Task: estimate the r²SCAN result for tetragonal Co2CsP2 (I4/mmm).
Answer: lowest zone-center optical phonon frequency (negative if imaginary) 73.12 cm-1